{"compound": "Mn3Ti5O16", "space_group": "Cm", "method": "r2SCAN+U", "electron density-of-states effective mass [m₀]": 7.4, "conduction band effective density of states N_c at 300 K [per cm³]": 5.1e+20, "energy difference from the first conduction band to the next with the same spin [eV]": 0.00, "m_h [m₀]": 14, "density-of-states mass m_d* for holes [m₀]": 9.1, "effective density of states in the valence band at 300 K [per cm³]": 6.8e+20}
{"compound": "ordered CaMg0.5Zn3.5", "space_group": "P-4m2", "method": "r2SCAN meta-GGA", "formation energy per atom [eV/atom]": -0.2}